Calculated properties

LAK on r²SCAN geometries run on amorphous InGaZnO4 (a-InGaZnO4), O atom (bonded to 2 In and 1 Zn; 2.95 Å from the defect) at an O vacancy holding one H (charge -1; as H on metal; the missing O was bonded to 1 In, 2 Ga and 1 Zn; nearest metals Zn at 1.8 Å, Ga at 2.2 Å, Ga at 2.4 Å, In at 2.5 Å and Ga at 2.9 Å) (remark: such values missed their lab check; a learned potential made the glass; it may ionize in a larger cell; metals trap two of the electrons, and in HSE06 such forms are almost never as stable as charge +1; includes a lasting rearrangement of the glass) finished: nuclear quadrupole coupling constant C_Q of ¹⁷O = 4.93 MHz